First-principles data

Calculations on the antimony–vacancy pair (E center) in diamond cubic Si [Fd-3m, #227] (charge 0, spin 1/2, about Cs symmetry, nucleus: Si with 4 Si at 2.34 to 2.38 Å, 5.92 Å from the atom with the most spin, mean of 2 alike) with hybrid DFT (HSE06) (remark: the ground state is unsure) yield a net spin on the atom (in its Voronoi cell) of 0.018 electrons, a net s spin on the atom (in its PAW sphere) of 0.002 electrons and a net p spin on the atom (in its PAW sphere) of 0.008 electrons.
Calculations on a pair made of carbon-site fluorine and the carbon vacancy in 4H-SiC (4H polytype, charge +2, spin 1/2, on the quasi-cubic site of C and the quasi-cubic site of C, about C1 symmetry, nucleus: F with 2 Si at 1.88 to 1.90 Å, part of the defect, 3.73 Å from the atom with the most spin) with PBEsol on HSE06 geometries yield a net spin on the atom (in its Voronoi cell) of -0.001 electrons.